DFT results

ordered Ba₀.₀₅Sr₀.₇₅Ca₀.₂ in P4/mmm was studied in r2SCAN, where its density equals 2.45 g/cm³. Cu(SO₂)₂(PF₆)₂ in Fdd2 was studied in r2SCAN, where its density equals 2.84 g/cm³. V₂MoSe₄S₂ in P3m1 was studied in r2SCAN+rVV10, where its density equals 5.27 g/cm³. Within r2SCAN, PdVO₄ in I4₁md is found to have a density of 5.98 g/cm³.